First-principles data

alpha-gallium nitride, V$_{Ga}$–B$_{Ga}$, charge 0, spin 3/2, about C1 symmetry, nucleus: Ga with 4 N at 1.93 to 1.99 Å, 1.99 Å from the atom with the most spin; PBEsol on HSE06 geometries; ⁶⁹Ga quadrupolar coupling constant C$_Q$ 14.7 MHz; integrated spin magnetization in the atom's Voronoi volume -0.004 electrons